Computed values

Task: estimate the r2SCAN+rVV10 result for the reaction O-H* + O-SiMe(OMe)2* → (O)2SiMe(OMe)* + MeOH (later ligand exchange; following O-H* + SiMe(OMe)3 → O-SiMe(OMe)2* + MeOH; the grafted Si is bonded to one O of the surface) on amorphous SiO2 with 4.1 OH per nm² (1.45 nm² cell) (remark: one patch of a glass that a learned potential made).
Answer: highest occupied orbital energy E_HOMO of the reacted slab (vacuum level at zero, any gaseous product desorbed) -7.78 eV, E_LUMO of the reacted slab vs. vacuum (any gas-phase product removed) -1.45 eV and Δμz per cell (z outward, surface after the step minus surface before, any gaseous product removed) -0.14 e Å